Computed values

a 5-layer stack of WSe2 in AbA BcB CaC BcB AbA stacking (atomic planes listed from the bottom, A/B/C for anions and a/b/c for cations) was studied in LDA (remark: not checked against measurements), where its in-plane lattice parameter a constrained to the monolayer value equals 3.252 Å, its potential step (top vacuum minus bottom vacuum) equals 0.0 mV and its out-of-plane polarization P_2D (positive upward) equals 0.000 pC/m.
the MoO2Cl2* + B* → MoO2Cl* + BCl* step on the (321) surface of Mo was studied in optB88-vdW//rev-vdW-DF2 (remark: the same calculation in rev-vdW-DF2 missed its lab check; only an estimate, as no saddle converged), where its activation energy Ea (reference: reactants adsorbed separately) equals 1.24 eV.
Within r2SCAN-D4/SMD//B3LYP-D4, the aq. reaction producing BF2(OH) + Si(OH)4 from H2O + Si(OH)3(OBF2) (1 molar in pure water, molecules treated as undissociated, explicit solvent omitted) (remark: checked against only a few measurements) is found to have a reaction Gibbs energy ΔrG at 25 °C of -16.0 kJ mol⁻¹.
the reaction CH2C(CH2)NCH* → CH2C(CH2)N* + CH* on Si-terminated CoSi2(111) was studied in harmonic transition-state theory on RPBE//rev-vdW-DF2, where its base-10 logarithm of the forward reaction rate constant in s⁻¹ at 200 °C equals 4.3, its base-10 logarithm of the forward reaction rate constant in s⁻¹ at 300 °C equals 5.8, its base-10 logarithm of the forward reaction rate constant in s⁻¹ at 400 °C equals 6.9 and its lg(k_rev/s⁻¹) at 300 °C, site-normalised, unit coverages equals 7.7.
Within PBEsol, the Rh vacancy on Rh-terminated Pnma Rh2Si(100) (ideal cut, lowest-energy termination) (remark: the same calculation in r2SCAN missed its lab check on pure metals' adatoms; a lower form of the defect may exist) is found to have a migration energy Em for motion along [010] of 0.48 eV and a total activation energy of diffusion (E_form + E_mig) in the [010] direction, stoichiometric crystal at 300 °C of 0.72 eV.
Within PBEsol, Pt on In's site in ZnInGaO4 (R3m) (ordered model, charge +1) (remark: its small supercell probably lowers the symmetry) is found to have a Pt self-force constant along the softest principal axis of 35.7 eV/Å², an intermediate principal value of the onsite force-constant tensor Φii of the platinum atom of 43.9 eV/Å² and an on-site spring constant k_max of platinum in the direction of greatest stiffness of 43.9 eV/Å².
Within RPBE, boron interstitial migration in Au (path: the lowest for long-range travel) (remark: the same calculation in PBEsol missed its lab check) is found to have a ΔP_min, lowest principal value of the transition-state elastic dipole tensor less the orientational average of the ground-state one (P > 0 for expansion) of -2.0 eV, a ΔP2 (ΔP1 ≤ ΔP2 ≤ ΔP3), principal values of the saddle-point elastic dipole minus the orientation-averaged ground-state dipole, positive = expansive of 4.9 eV and a max. principal value of the migration dipole tensor, transition state minus orientational average of the ground state (> 0 for expansion) of 4.9 eV.
Within r2SCAN, RhAl (CsCl prototype), Σ3 (111)[1-10] symmetric tilt grain boundary, Ru on Al site (substituted for the most compressed Al atom, one solute atom per 0.61 nm² of grain boundary) (remark: not checked against measurements) is found to have a bulk-to-segregation-site energy difference for the solute, substitutional in bulk RhAl as reference (negative = exothermic segregation) of -0.12 eV.
the gas-phase ion-pair formation e⁻ + SiCl3(acac) → SiCl2(acac)⁺ + Cl⁻ + e⁻ (acac: acetylacetonato) was studied in ωB97M-V//ωB97X-D3(BJ) (remark: not checked against measurements), where its minimum energy thermochemically required for the reaction at 0 K equals 5.36 eV.
Within r2SCAN + Landauer transport, Cl-decorated Σ11 (113)[1-10] STGB of FCC Rh (taking the place of rhodium atoms, 1.19 solute atoms per square nanometre) (remark: this method missed its lab check on pure metals' clean boundaries; may not be converged) is found to have an excess specific resistance relative to the clean boundary of 0.049 fΩ m², a specific resistance of 0.243 fΩ m², a R̄ of 36.5 % and a Landauer G/A of 1.500 ×10¹⁵ S/m².
the reaction CH3N(CH2)CH2O* → CH3N(CH2)CH2* + O* on Cu(111) was studied in optB88-vdW//rev-vdW-DF2 (remark: not checked against measurements), where its energy of reaction with all species adsorbed separately equals 0.57 eV.
The etch step (*O)3Si(OH) + HF(g) → (*O)2SiF(OH) + *OH (HF breaking the Si-O back bond) on amorphous SiO2 with 1.4 free OH per nm² (at the Si that starts bonded to O at 1.62, O at 1.63, O at 1.65 and O at 1.66 Å, whose 1.66 Å bond breaks, 1.45 nm² cell) was studied in transition-state theory on r2SCAN+rVV10 (remark: this method missed its lab check on barriers; one patch of a glass that a learned potential made; one site of one small amorphous model; the surface is metastable, as it has a lower form), where its log10(r/s⁻¹) for barrier crossing per vacant site from the gas at 1 Torr and 25 °C equals -1.6, its log10(r/s⁻¹) for barrier crossing per vacant site from the gas at 1 Torr and 250 °C equals 0.1, its log10(r/s⁻¹) for barrier crossing per vacant site from the gas at 1 Torr and 600 °C equals 1.0, its common logarithm of the rate coefficient in s⁻¹ for crossing the barrier from the adsorbed state at 25 °C equals 1.4, its common logarithm of the rate coefficient in s⁻¹ for crossing the barrier from the adsorbed state at 250 °C equals 5.9 and its common logarithm of the rate coefficient in s⁻¹ for crossing the barrier from the adsorbed state at 600 °C equals 8.2.
Within PBE0-D3(BJ) on r2SCAN+rVV10 geometries, the reaction Si-N + H2O → Si-OH + H-N of one molecule with one Si-N bond in amorphous-phase Si2N2O (for one representative 1.75 Å Si–N bond, attacked Si coordinated by 4 N, leaving N by 3 Si, at 90° and 151° to the breaking bond) (remark: a learned potential made the glass) is found to have a calculated band gap Eg at Γ of the pristine host (no molecule present) of 4.96 eV, a calculated Γ–Γ gap of the periodic cell at the reactant-complex geometry of 4.95 eV, a calculated zone-centre energy gap of the cell at the reaction's saddle point of 5.04 eV and a calculated Γ-point band gap of the product supercell of 5.04 eV.
a C vacancy near the interface of SiO2 on 4H-SiC(11-20) (3.8 Å past interface 1 into 4H-SiC, position bonded to 4 silicon atoms) was studied in HSE06 (remark: one site in one model; this method missed its lab check), where its defect level (+1/0) above EV of a-SiO2 equals 4.05 eV, its E_CBM(a-SiO2) − ε(+1/0) equals 3.42 eV, its position of the 0/-2 charge transition level relative to the valence-band maximum of 4H-SiC equals 2.83 eV, its (0/-2) level below EC of 4H-SiC equals 0.31 eV, its defect level (0/-2) above EV of a-SiO2 equals 5.22 eV and its E_CBM(a-SiO2) − ε(0/-2) equals 2.25 eV.
INT2 for Si–O bond cleavage in Si(OSiH3)3-OH (SiO2 cluster model) by aqueous NH2O⁻ (3 further explicit waters, etchant at 1 mol/L, associative path; at this point: adduct) was studied in B3LYP-D4/C-PCM, where its Si–O distance to the leaving group equals 1.769 Å.
Within rev-vdW-DF2, WF(ads) + H(ads) → W(ads) + HF(ads) on Si-terminated tetragonal WSi2(112) (remark: this method puts whole depositions too far uphill) is found to have an energy of reaction with all species adsorbed separately of 2.58 eV.